Calculated properties

crystal, space group, functional, remark, net magnetization [μB per atom]
tetragonal RaNd2BeO5, I4/mcm, r²SCAN, 4f moments left out, 0.00
cubic HgIn2S4, Fd-3m, r2SCAN+rVV10, -, 0.00
Th3P4-type Ti3N4, I-43d, HSE06, -, 0.00
triclinic TlNbI3BrCl2, P1, vdW-DF-cx, -, 0.00
FeSi-type RuGe, -, r²SCAN, -, 0.00
tetragonal W6Mo4Tc3Al, P4/mmm, PBEsol, -, 0.00
trigonal Co3Pt4O8Cl6, P-3, r2SCAN+U+rVV10, the magnetic order is undecided, 0.43
rhombohedral Ca6FeN5, R3c, r²SCAN, -, 0.25
rhombohedral K2NaMoO3F3, R3, r2SCAN+rVV10, -, 0.00
rhombohedral ordered Mg0.5Cd0.5I2, R-3m, HSE06+D3, -, 0.00
hexagonal Sn2WS2, P-6m2, vdW-DF-cx, -, 0.00
trigonal V2Os7C, P-3m1, r²SCAN, -, 0.00
orthorhombic Sr4Zr3O10, Pbca, r²SCAN, -, 0.00
RbAgIn2Te4, C2/c, r²SCAN, -, 0.00
Ca3GeO, Pnma, r²SCAN, -, 0.00
orthorhombic Pd2Pt, Pnma, optB86b-vdW, -, 0.00
monoclinic ordered WP2Te0.5Se1.5, Pm, r2SCAN+rVV10, -, 0.00
tetragonal AgCu2TaTe4, P-42m, r2SCAN+rVV10, -, 0.00
orthorhombic Th2VN3, Immm, r²SCAN, -, 0.00
triclinic Na2SbBr5, P-1, r2SCAN+rVV10, -, 0.00
triclinic Na2Zn4W4SiO16F6, P-1, r2SCANh, -, 0.00
Y5Bi3O12, I213, r²SCAN, -, 0.00
trigonal CsAg3S2, P-3m1, r²SCAN, -, 0.00
orthorhombic Bi2WO6, Pbcn, r²SCAN, -, 0.00
orthorhombic W2Ir3B5, Amm2, r2SCAN+rVV10, -, 0.00
monoclinic W3Te4Se2, C2/c, HSE06, -, 0.00
ScHf7B8C4, R3m, r²SCAN, -, 0.00
monoclinic Pd5Ga2O8, C2/m, r²SCAN, -, 0.00
orthorhombic Sn2SiS4, Pnma, r²SCAN, -, 0.00
monoclinic BaMg2BiSb, P2/m, r²SCAN, -, 0.00
rhombohedral KFe(SeO3)2, R-3, r2SCAN+U, -, 0.00
tetragonal ordered Mg0.5Zn0.5S, I-42d, r²SCAN, -, 0.00